Ni4SiGe (space group P-6m2) / WC (remark: doubtful: it includes the strain energy of another functional's geometry) / enthalpy of formation: -0.42 eV/atom
GeBi₄Te₇ (space group P3̄m1, No. 164), at 4 GPa / rev-vdW-DF2 / average volume per atom: 30.6 Å³/atom
cubic perovskite lead titanate / revPBE / computed band-gap energy: 1.70 eV
Pb₃ZrHf₂O₉ (space group P3̄m1, No. 164) / DFT-PBE / minimum optical phonon frequency ω_min at the Γ point (imaginary modes negative): -127.0 1/cm
GaAlSb₂ (space group Cm, No. 8) / MACE-MPA-0+D3(BJ) (machine-learned potential) (remark: without LO-TO splitting) / top zone-centre optical mode: 305 1/cm
ZnCd₃Te₄ (space group P4̄3m, No. 215) / MACE-MPA-0 (machine-learned potential) / average volume per atom: 34.9 Å³/atom
Cu₃VSe₂S₂ (space group Cmm2, No. 35), +2.4% biaxial strain in the (010) plane, other dimensions held / DFT-PBEsol / computed E_g (direct): 1.140 eV
CuPt-ordered Ga₂PAs, +2% biaxial strain in the (0001) plane / GFN1-xTB (tight binding) (remark: without LO-TO splitting) / top zone-centre optical mode: 301 1/cm